Simulation summary

compound	symmetry	method	result
TmBi₂O₄Br	P4/mmm, #123	r2SCAN	elastic constant C11 179 GPa; elastic constant C12 96.9 GPa; elastic constant C13 33.5 GPa; elastic constant C33 86.5 GPa; elastic constant C44 28.6 GPa; elastic constant C66 93.7 GPa
BaCuScS3	Cmcm	r2SCAN	elastic constant C11 135 GPa; elastic constant C12 41.5 GPa; elastic constant C13 27.6 GPa; elastic constant C22 103 GPa; elastic constant C23 36.2 GPa; elastic constant C33 139 GPa
Na3As-type Na₃P	-	r2SCAN	elastic constant C11 55.8 GPa; elastic constant C12 21.0 GPa; elastic constant C13 6.6 GPa; elastic constant C33 65.6 GPa; elastic constant C44 12.2 GPa
YSc₂N₃	P3̄m1, #164	r2SCAN	elastic constant C11 390 GPa; elastic constant C12 100 GPa; elastic constant C13 90.2 GPa; elastic constant C33 411 GPa; elastic constant C44 146 GPa; elastic constant C14 -12.3 GPa
C₁₃H₁₂O₃	P2₁, #4	r2SCAN+rVV10	elastic constant C11 26.5 GPa; elastic constant C12 8.3 GPa; elastic constant C13 10.3 GPa; elastic constant C22 22.4 GPa; elastic constant C23 8.5 GPa; elastic constant C33 14.9 GPa
YBi7Ti6O24	P1	r2SCAN	elastic constant C11 221 GPa; elastic constant C12 35.1 GPa; elastic constant C13 72.0 GPa; elastic constant C22 179 GPa; elastic constant C23 50.9 GPa; elastic constant C33 114 GPa
La₄Bi₂AsN₂	C2/m, #12	r2SCAN+rVV10	elastic constant C46 -2.3 GPa
Hf₂FeCoIr₂Al₂	P4̄m2, #115	r2SCAN	elastic constant C11 362 GPa; elastic constant C12 115 GPa; elastic constant C13 143 GPa; elastic constant C33 334 GPa; elastic constant C44 125 GPa; elastic constant C66 94.7 GPa
Hf₂NiGa₃	Cm, #8	r2SCAN	elastic constant C11 256 GPa; elastic constant C12 103 GPa; elastic constant C13 64.8 GPa; elastic constant C22 216 GPa; elastic constant C23 114 GPa; elastic constant C33 235 GPa
Ca₄PdPt₂	R3̄m, #166	r2SCAN	elastic constant C11 90.0 GPa; elastic constant C12 41.4 GPa; elastic constant C13 41.0 GPa; elastic constant C33 84.3 GPa; elastic constant C44 30.7 GPa; elastic constant C14 5.6 GPa
Na2Ba2UO2S4	P-1	r2SCAN	elastic constant C45 -3.7 GPa; elastic constant C46 3.6 GPa; elastic constant C56 -3.0 GPa
CaScMg	P4/nmm, #129	r2SCAN	elastic constant C11 53.7 GPa; elastic constant C12 21.5 GPa; elastic constant C13 21.0 GPa; elastic constant C33 52.5 GPa; elastic constant C44 26.2 GPa; elastic constant C66 37.0 GPa